With HSE06, we obtain for Be$_{2}$SiCN$_{4}$ (space group I2$_{1}$2$_{1}$2$_{1}$, No. 24) a theoretical energy band gap of 5.0 eV. With HISS, we obtain for BaCoAsO$_{6}$ (space group P312, No. 149) a theoretical energy band gap of 3.0 eV. Calculations on Hf$_{2}$O (space group P4$_{2}$/mnm, No. 136) with OFR2 yield a theoretical energy band gap of 0.0 eV. Calculations on ordered Sr$_{0.5}$Ca$_{0.5}$ (space group R-3m, No. 166) (at the lattice parameters of BaCa) with HSE06 yield a theoretical energy band gap of 0.0 eV. Calculations on Cu$_{2}$SiSe$_{3}$ (space group Cc, No. 9) with LDA yield a theoretical energy band gap of 0.3 eV. With r2SCAN+SOC, we obtain for Mg$_{3}$SnS$_{4}$ (space group P4/mmm, No. 123) (under +3.6% shear between [100] and [001]) a theoretical energy band gap of 0.0 eV. Calculations on Mn2NiPt9 (space group P-3m1) (+2.4% biaxial strain in the (0001) plane) with PBEsol yield a theoretical energy band gap of 0.0 eV. In experiments on WS2 (3R, R3m) at ambient pressure, the optical gap is 2.07 eV. Calculations on 3R-WS2 (space group R3m) (at 2 GPa) with HSE06+D3(BJ) yield a theoretical energy band gap of 1.2 eV.